Compound & Case & Theory & Maximum site-projected spin moment [Bohr magnetons] \\
\hline
NiRb$_3$O$_2$ & film, in (100) orientation,, about 9 Å thick, with Cs for the outermost Rb & MS-B86bl & 0.831 \\